Calculated properties

Crystal & Symmetry & System & Theory & Result \\
\hline
triclinic AsHg$_{2}$I$_{2}$ & P-1 & - & PET-OMat-S+D3(BJ) (machine-learned potential) & heat of formation -0.34 eV atom⁻¹ \\
trigonal CsF$_{6}$RbTe & P3 & -1% (0001) biaxial strain & LDA & ΔE vs. the undeformed cell 0.242 meV atom⁻¹; average in-plane stress (tensile positive) -0.159 GPa \\
trigonal Pt$_{2}$Se$_{3}$Te$_{3}$Ti & P3m1 & - & rVV10 & density of states N(E) averaged over approximately E$_{F}$ ± 0.2 eV 0.351 states/eV per atom; G$_{VRH}$ 26.07 GPa; E$_{Hill}$ 66.05 GPa; elastic tensor component C$_{11}$ 121.5 GPa; elastic tensor component C$_{12}$ 38.78 GPa; elastic tensor component C$_{13}$ 28.76 GPa \\
tetragonal Mg$_{4}$NiZn$_{3}$ & P4/mmm & - & r²SCAN & density of states N(E) averaged over approximately E$_{F}$ ± 0.2 eV 0.335 states/eV per atom \\
orthorhombic C$_{4}$Hf$_{3}$Nb & Pmmm & - & PBEsol & minimum optical phonon frequency ω$_{min}$ at the Γ point (imaginary modes negative) 135.3 cm-1; λ$_{ep}$ 0.409; electron mean free path λ (300 K) 8.803 nm \\
tetragonal BeCdHg$_{2}$Te$_{4}$ & I-4 & - & TPSSh & volume per atom 31.9 Å3/atom \\
tilasite (AsCaFMgO$_{4}$) & - & at p = 8 GPa & r²SCAN & distance from Ca to its farthest first-shell neighbor 2.572 Å; volume change -7.106 % \\
Ca2AgPt3 & R-3m & - & PBEsol & elastic tensor component C$_{33}$ 205.7 GPa; elastic tensor component C$_{44}$ 43.75 GPa; Poisson's ratio (Hill) 0.310; longitudinal acoustic velocity (polycrystalline average) 4.220 km/s; polycrystalline transverse sound velocity 2.216 km/s; Θ$_{D}$ (elastic) 277.3 K \\